Calculated properties

RhAs [P6$_3$/mmc], on the lattice of RhSb
functional: PBEsol
electronic density of states near the Fermi level (within about 0.2 eV): 0.731 states/eV per atom
Fermi-surface average of v$_F$: 5.299 10⁵ m/s

ZrSn$_2$Se$_6$ [C2/m]
functional: LDA
electronic density of states near the Fermi level (within about 0.2 eV): 0.209 states/eV per atom